Calculated properties

r2SCAN+rVV10 on r2SCAN geometries predicts that a single Y interstitial in amorphous sp² BN (cell average, taking the minimum-energy configuration from each cell) (remark: not checked against measurements; the glass is a bond-switching model; a charge between them is left out, as it didn't stay on the guest) has a (+/3+) level relative to the valence band maximum of 0.46 eV.
ωB97M-V on a saddle from the learned potential OrbMol-v2 gives the gas-phase oxidative addition Cu(hfac) + NH3 → CuH(hfac)(NH2) (hfac: hexafluoroacetylacetonate) (remark: not checked against measurements; DFT didn't confirm this saddle) a transition-state electronic energy relative to the separated reactants, triplet path of 383.9 kJ mol⁻¹.
PBEsol on HSE06 geometries predicts that the Ta(Hf)–Si(Hf) complex in ferroelectric orthorhombic hafnium oxide (charge -2, spin 1/2, about C1 symmetry, nucleus: Hf with 7 O at 2.01 to 2.38 Å, 3.36 Å from the atom with the most spin) (remark: hardly checked against measurements for such a metal; the electron may be partly the host's own; the isotropic part lacks core polarization) has an isotropic hyperfine coupling constant of ¹⁷⁷Hf of 8.38 MHz and an axial part (A∥ − A_iso)/2 of the ¹⁷⁷Hf hyperfine tensor of 0.26 MHz.
r²SCAN gives an H atom (neighbours Zn at 1.65 Å (which has 4 O), Zn at 1.70 Å (3 O); nearest O at 2.32 and 2.54 Å) at interstitial H (charge -1; as H on metal; nearest metals Zn at 1.7 Å, Zn at 1.7 Å, Ga at 2.9 Å, Zn at 3.1 Å and Ga at 3.4 Å) in amorphous InGaZnO_x (In/Ga/Zn molar ratio 1/3/6) (remark: such values missed their lab check, which had only other elements; a learned potential made the glass; usually not the lowest form at this charge; the sign means little, as η is near 1) a ²H NMR quadrupolar coupling parameter C_Q of 0.042 MHz and a ηQ of 0.97.
optB88-vdW//rev-vdW-DF2 predicts that the reaction AlH(CH3)2* → AlH(CH3)* + CH3* on Al/Sc-terminated Al3Sc(111) precovered with 2.5 acac per nm² (2.03 nm² cell, acac: acetylacetonate) (remark: the same calculation in rev-vdW-DF2 missed its lab check on clean surfaces' barriers; the clean surface's cell may differ in width) has a ΔΔE_TS (covered − clean, each vs. gas phase) of 0.11 eV.
dielectric-dependent range-separated hybrid r2SCAN predicts that P_W in free-standing monolayer 2H-WSe2 (remark: such values missed their lab check) has a (2-/-) level relative to the valence band maximum of 2.74 eV, a (2-/-) level's depth below the conduction band minimum of -0.16 eV and an ε(-1/-2) − E_vac of -3.03 eV.
r²SCAN predicts that interstitial O next to interstitial O in InGaZnO4 in P2/m (with its cations ordered, net spin 0 μB at charge 0 and 1 μB at charge -1, in a metastable form at charge 0) (remark: it has rearranged away from the named sites; one charge is never the lowest (negative U); the pair isn't bound at some charges; this method missed its lab check) has an acceptor ionization energy (-/0) of 0.95 eV and a (-/0) level's depth below the conduction band minimum of 0.84 eV.
RPBE//rev-vdW-DF2 predicts that conversion of surface-bound cyclo[CCH2CHCHCCHCHCH] to cyclo[CCHCHCHCCHCHCH] by O adatoms, with OH* as co-product, on Rh(100) has an E_act vs. separately adsorbed reactants of 0.86 eV.